First-principles data

Q: What does PBEsol give for TiHfSi in P63/mmc, no. 194 (biaxially strained by +2.4% in the (0001) plane)?
A: The elastic strain energy is 18.17 meV atom⁻¹ and the mean in-plane normal stress in the tension-positive convention is 7.085 GPa.

Q: What does PBE give for β-iron monoboride in Pnma, no. 62 (biaxially strained by -2% in the (001) plane) (remark: doubtful)?
A: The elastic strain energy is 10.36 meV atom⁻¹.

Q: What does PBEsol give for InGaAlP3 in P3m1, no. 156 (+3% shear deformation between [0001] and [11-20])?
A: The elastic strain energy is 2.229 meV atom⁻¹ and the tangential stress is 1.079 GPa.

Task: estimate the r2SCAN+rVV10 result for Mo4SSeTe6 in P3m1, no. 156 (biaxially strained by -1.6% in the (0001) plane).
Answer: elastic strain energy 7.126 meV atom⁻¹ and mean in-plane normal stress in the tension-positive convention -2.939 GPa

Task: estimate the PBE result for YScSi2O7 in C2, no. 5 (biaxially strained by +2% in the (001) plane).
Answer: elastic strain energy 6.279 meV atom⁻¹ and mean in-plane normal stress in the tension-positive convention 4.170 GPa

Q: What does SevenNet-l3i5 (machine-learned potential) give for Pd2Ni2GeSi3 in Pm, no. 6 (+1% (001) biaxial strain, out-of-plane dimension fixed)?
A: The elastic strain energy is 2.773 meV atom⁻¹ and the mean in-plane normal stress in the tension-positive convention is 3.110 GPa.

Q: What does MACE-MPA-0 (machine-learned potential) give for CoZrN2Cl in F222, no. 22 (biaxially strained by +3.6% in the (001) plane) (remark: doubtful)?
A: The elastic strain energy is 8.245 meV atom⁻¹ and the mean in-plane normal stress in the tension-positive convention is 1.873 GPa.

Q: What does CHGNet 0.3.0 (machine-learned potential) give for PbZr3O4F6 in Fm-3m, no. 225 (biaxially strained by -0.75% in the (001) plane)?
A: The elastic strain energy is 0.778 meV atom⁻¹ and the mean in-plane normal stress in the tension-positive convention is -1.407 GPa.